Al2S3 (space group R-3) / DD-r2SCANH / computed maximum bandgap in the neighbourhood of the Fermi energy 3.720 eV / computed E_LUMO − E_HOMO 3.720 eV [expt.: Al2S3 (P61): band gap = 4.1 eV]